Crystal, Case, Theory, Remark, C_Q (e²qQ/h) of ¹⁷O [MHz]
reduced-density amorphous InGaZnO4 (ρ = 5.53 g cm⁻³), "O atom (bonded to 3 In and 1 Zn; to 4 In without the defect; 3.00 Å from the defect) at an O vacancy (charge +2; the missing O was bonded to 2 In and 2 Zn; nearest metals In at 2.0 Å, Zn at 2.5 Å, In at 2.6 Å, Zn at 3.1 Å and Zn at 3.3 Å)", LAK on r2SCAN geometries, such values missed their lab check; a learned potential made the glass; includes a lasting rearrangement of the glass, 3.41